Calculated properties

Janus H-WSTe monolayer (Te-W-S, S facing up) on a single WSe₂ layer in AbA BaB registry, registry given bottom first, anions in caps, strained to a shared lattice constant a
functional: LDA
remark: not checked against measurements
computed electronic band gap: 0.95 eV

TiI₄ + CH₃CH(CH₃)OH → Ti(CH₃CH(CH₃)O)I3 + HI (protonolysis, gas phase)
functional: r²SCAN-D4//ωB97X-D3(BJ)
remark: the same calculation in ωB97M-V missed its lab check on activation energies
enthalpy of activation at 298 K (singlet pathway, from separated reactants): 4.3 kJ/mol

beta-gallium(III) oxide (space group C2/m, monoclinic), Fe atom occupying a Ga lattice site, charge 0, spin 5/2, on the Ga site with 6 O at a mean 2.00 Å, about Cs symmetry, nucleus: O with 3 Ga at 1.86 to 2.07 Å and 1 Fe at 2.12 Å, 2.12 Å from the atom with the most spin, mean of 2 alike
functional: r²SCAN on HSE06 geometries
electric quadrupole interaction constant eQV_zz/h of O-17: -2.53 MHz
spin density integrated over the atom's Voronoi cell: 0.080 electrons

Rh on W's site in free-standing monolayer 2H-WSe2
functional: rev-vdW-DF2
remark: such values missed their lab check
double donor level (+/2+) above Ev: -0.56 eV
double donor level (+/2+) below Ec: 2.16 eV
Fermi-level position of the +2/+1 charge-state transition, with the vacuum level as zero: -5.87 eV
donor level (0/+) above Ev: 0.45 eV
donor level (0/+) below Ec: 1.15 eV
Fermi-level position of the +1/0 charge-state transition, with the vacuum level as zero: -4.87 eV

vacant O site in amorphous In–Ga–Zn oxide (In:Ga:Zn = 3:2:1), 174-atom model no. 5, EF = E_CBM, chemical potential from ½O₂
functional: HSE06 (relaxed in HSE06)
remark: a learned potential made the glass; not checked against measurements
E_f at the most stable site (q = +2): 2.21 eV
E_f at the most stable site (q = 0): 2.36 eV

Cu_i in amorphous SnO₂, charge state +2, EF at midgap, averaged over the lowest-energy site of each cell
functional: r²SCAN+rVV10 on r²SCAN geometries
remark: not checked against measurements; a learned potential made the glass
solution energy referenced to bulk Cu: -2.05 eV
insertion energy relative to an isolated Cu atom: -6.18 eV

dissociative attachment process e + MoClBr₃ → Cl⁻ + MoBr₃ in the gas phase
functional: ωB97M-V//ωB97X-D3(BJ)
remark: not checked against measurements
thermochemical reaction threshold ΔE(0 K): -0.25 eV

interstitial B at the Σ3 (112)[1-10] symmetric tilt grain boundary in fluorite CoSi2, boundary loaded with 0.96 solute atoms per nm²
functional: RPBE
remark: not checked against measurements
energy of segregation from the same kind of site in bulk CoSi₂ to the most stable site (negative if bound): -1.41 eV